Computed values

hexagonal W2ReOs2C in #187 by DFT (r2SCAN) → D_calc 19.70 g/cc, E_coh per atom 7.92 eV/atom, electronic density of states at the Fermi level N(EF) 0.394 per eV per atom
orthorhombic Mn22GaB6 in #44 by DFT (r2SCAN) → E_f -0.15 eV/atom
AuF3 in P6122, no spin by r2SCAN+rVV10 → E_f -1.15 eV/atom; vs measured: AuF3 (P6122): formation enthalpy -360 kJ/mol, or -0.933 eV/atom (298 K)
hexagonal Mn6Si2B in #189 by DFT (r2SCAN) → bulk modulus K 136 GPa
orthorhombic Nb5CuB3 in #59 by DFT (r2SCAN) → V/N 13.0 Å³/atom
orthorhombic CaSc3O5(012) surface in #63 by DFT (r2SCAN) → vacuum work function 3.68 eV
orthorhombic Al2RuO6 in #62 by DFT (r2SCAN) → D_calc 4.48 g/cc, ΔE vs. competing phases 136 meV/atom, E_coh per atom 5.50 eV/atom, electronic density of states at the Fermi level N(EF) 0.14 per eV per atom
orthorhombic BaSrY2S5 in #62 by DFT (r2SCAN) → V/N 26.4 Å³/atom